Simulation summary

DFT (r2SCAN) predicts that non-crystalline TaB<sub>2</sub> (without spin) (remark: a learned potential made the glass) has a mean net atomic charge of B from Bader analysis of -0.72 e and a mean net atomic charge of Ta from Bader analysis of 1.44 e.
r²SCAN+rVV10 predicts that tetragonal (P42/nmc) HfO2 with B on 12.5% of the cation sites and compensating vacancies on 3.12% of the O sites (stress-free, one quasi-random Hf28B4O62 cell) (remark: the tetragonal cell is distorted, and is tetragonal only on average) has a mean q<sub>B</sub>(B) of 2.42 e, a mean q<sub>B</sub>(Hf) of 2.72 e and a mean q<sub>B</sub>(O) of -1.38 e.